Calculated properties

ScPt2Si2 (100) surface in P4/nmm, 7.7 Å slab by DFT (PBEsol) => DOS within ~0.2 eV of EF 0.656 states/eV per atom
SrRhAs (001) surface in P213, 9.7 Å slab by HISS => DOS within ~0.2 eV of EF 0.243 states/eV per atom
Au2Ag7Ga2 (010) surface in C2/m, 12.0 Å slab by vdW-DF-C09 => DOS within ~0.2 eV of EF 0.333 states/eV per atom
CoAl3 in P-3m1 by r2SCAN meta-GGA => DOS within ~0.2 eV of EF 0.458 states/eV per atom, mean Fermi velocity ⟨vF⟩ 5.364 10⁵ m/s, spin polarization around the Fermi energy -22.79 %, largest local spin magnetic moment μ_spin 1.048 μ_B
CaZn2Al2 in P4/nmm, (110) surface, 6.2 Å film by HSE06 hybrid DFT (remark: doubtful) => DOS within ~0.2 eV of EF 0.431 states/eV per atom
CaMgYZn in P4mm, (110) surface, 10.1 Å film by HSE12s => DOS within ~0.2 eV of EF 0.645 states/eV per atom
V3W3Mo2 in Immm by mBEEF => DOS within ~0.2 eV of EF 0.539 states/eV per atom
ScV2B6 in P6/mmm by DFT-LDA => DOS within ~0.2 eV of EF 0.312 states/eV per atom
RhAu2Zn3 in P4/mmm by r2SCAN meta-GGA => DOS within ~0.2 eV of EF 0.242 states/eV per atom
PtFeO2 in R-3m by r²SCAN+rVV10 => DOS within ~0.2 eV of EF 0.460 states/eV per atom, mean Fermi velocity ⟨vF⟩ 3.256 10⁵ m/s, spin polarization around the Fermi energy 2.85 %, largest local spin magnetic moment μ_spin 3.933 μ_B
Lu2Ni2In (100) surface in P4/mbm, 10.8 Å slab by r2SCAN meta-GGA (remark: doubtful) => DOS within ~0.2 eV of EF 0.612 states/eV per atom
YPd2Si in P63/mmc by r²SCAN+rVV10 => DOS within ~0.2 eV of EF 0.425 states/eV per atom
CoCu3Al (110) surface in I4mm, 7.5 Å slab by r2SCAN meta-GGA => DOS within ~0.2 eV of EF 0.435 states/eV per atom, spin polarization around the Fermi energy -16.84 %, largest local spin magnetic moment μ_spin 2.032 μ_B
Rh3Zn2Sb (11-20) surface in P-3m1, 4.3 Å slab by DFT (PBEsol) => DOS within ~0.2 eV of EF 0.764 states/eV per atom
CrB, (100) thin film, thickness of about 9 Å, with substitution of the outermost Cr by Mo by HSE06 hybrid DFT => DOS within ~0.2 eV of EF 0.364 states/eV per atom
Sc3Pt2Ga3, (10-10) thin film, around 12 Å in thickness, indices relative to the ordered structure's axes, outermost Pt exchanged for Ni by HSE06 hybrid DFT => DOS within ~0.2 eV of EF 0.520 states/eV per atom
Ti3Ir2Zn3 in P-62m by mTASK => DOS within ~0.2 eV of EF 0.512 states/eV per atom
NbW2S5Te in Cm, two-dimensional crystal, 1L by DFT-LDA => DOS within ~0.2 eV of EF 0.373 states/eV per atom
CaRhSb2 in P4/nmm by vdW-DF3-opt1 (remark: doubtful) => DOS within ~0.2 eV of EF 0.717 states/eV per atom
SrIrCoO6 in P312, (11-20) surface, 10.1 Å film by DFT (PBEsol) => DOS within ~0.2 eV of EF 0.427 states/eV per atom, spin polarization around the Fermi energy -12.68 %, largest local spin magnetic moment μ_spin 1.669 μ_B
Mn2Fe2Co (010) surface in Fmmm, 3.9 Å slab by SOGGA => DOS within ~0.2 eV of EF 1.125 states/eV per atom, spin polarization around the Fermi energy -17.84 %, largest local spin magnetic moment μ_spin 2.482 μ_B
NiAgSe3 (010) surface in C2/m, 11.6 Å slab by r2SCAN meta-GGA => DOS within ~0.2 eV of EF 0.670 states/eV per atom
BeCu in Pm-3m by DFT-LDA => DOS within ~0.2 eV of EF 0.244 states/eV per atom, mean Fermi velocity ⟨vF⟩ 11.25 10⁵ m/s
Ca2LaN2 (11-20) surface in R-3m, 5.5 Å slab by r²SCAN+SOC => DOS within ~0.2 eV of EF 0.310 states/eV per atom
La3Pt2Cu4, (001) thin film, approximately 8 Å in thickness, {10-11}-oriented with respect to the parent hexagonal axes by DFT (PBEsol) => DOS within ~0.2 eV of EF 0.680 states/eV per atom
YNi4Ga2Al in R-3m, (10-10) surface, 3.5 Å film by HISS (remark: doubtful) => DOS within ~0.2 eV of EF 0.326 states/eV per atom
HfIrSn, (110) thin film, slab thickness of about 9 Å by r2SCAN meta-GGA => DOS within ~0.2 eV of EF 0.874 states/eV per atom
BaY4In5 (110) surface in P4/mmm, 5.3 Å slab by r²SCAN+SOC (remark: doubtful) => DOS within ~0.2 eV of EF 0.703 states/eV per atom
Y4CS3 (100) surface in I4/mmm, 13.4 Å slab by r²SCAN+D3(BJ) => DOS within ~0.2 eV of EF 0.344 states/eV per atom
NbIr (100) surface in Pmma, 13.7 Å slab by HSE06 hybrid DFT => DOS within ~0.2 eV of EF 0.482 states/eV per atom
Sc3RhCu2, (10-10) thin film, ~8 Å slab cut parallel to {211} of the cubic parent structure, with Au occupying the outermost Cu sites by DFT (PBEsol) => DOS within ~0.2 eV of EF 0.790 states/eV per atom
V5Ge in Cmmm by SG4 => DOS within ~0.2 eV of EF 0.940 states/eV per atom